First-principles data

Calculations on W5Ti4Hf (P4/mmm) with r²SCAN+D3(BJ)+SOC yield a volume of 16.1 Å³ per atom.
Calculations on AlIn4AsSb4 (R3m) ((0001)-plane biaxial strain: -1.5%) with DFT (r2SCAN) yield a volume of 32.0 Å³ per atom.
Calculations on Sc3GeN2 (P63/mmc) with DFT (r2SCAN) yield a lattice constant a of 3.227 Å, a lattice constant c of 18.72 Å, a density of 4.633 g/cm³, a mean distance to the nearest neighbour of 2.324 Å, a shortest distance from Ge to its first shell of neighbours of 2.869 Å and a longest distance from Ge to its first shell of neighbours of 3.227 Å.
Calculations on CuFeSr2O4 (C2/m) with hybrid DFT (HSE06) yield a calculated smallest direct gap of 2.770 eV and a largest spin moment on one atom of 2.640 μB.
Calculations on AlGa2As3 (Cmc21) (ordered, space group Cmc21, 33% unlike pairs) with DFT-PBEsol yield a mean electron mass of 0.06 electron masses.
Calculations on Al2CrNb3Ge2 (P3m1) with DFT (r2SCAN) (remark: not the ground state; doubtful; without LO-TO splitting) yield a top optical phonon of 352 cm⁻¹.
With WC, we obtain for Ti2CN (C2/m) (uniaxially strained by +3% along [100]) a density of states within about 0.2 eV of the Fermi level of 0.337 states/eV per atom.
Calculations on Ni2TaZrGe4 (P4mm) (+1.2% [001]/[100] shear strain) with DFT (LDA) yield a density of states within about 0.2 eV of the Fermi level of 0.764 states/eV per atom.
With hybrid DFT (HSE06), we obtain for HgAg2Pd4 (Immm) a density of states within about 0.2 eV of the Fermi level of 0.252 states/eV per atom.
Calculations on BeAs2 (C2/c) (+0.8% biaxial strain in the (001) plane) with MACE-MPA-0 (machine-learned potential) yield an energy relative to the unstrained cell of 0.879 meV/atom and a mean in-plane stress, positive in tension of 0.897 GPa.
With MS-PBEl, we obtain for Sn2Zn2La3 (Immm) (remark: doubtful: it includes the strain energy of another functional's geometry) an energy of formation of -0.68 eV per atom.
With MACE-MPA-0 (machine-learned potential), we obtain for AlAuO2 (Pna21) an energy of formation of -1.83 eV per atom.